First-principles data

[r2SCAN+SOC] ThCoGa4 (Cmcm), -1.5% uniaxial strain along [001]: energy relative to the unstrained cell = 1.448 meV/atom, uniaxial stress, positive in tension = -1.826 GPa
[rev-vdW-DF2] GeSiCSn (R3m): lattice constant a = 3.105 Å, lattice constant c = 25.41 Å, density = 5.436 g/cm³, mean distance to the nearest neighbour = 2.149 Å
[revPBE] Li2PbO2 (C2/c): formation energy = -1.4 eV/atom
[GGA-PBE] Na2CaZrO4 (P-1) (remark: doubtful): hole mass (harmonic mean over directions) = 1.422 m_e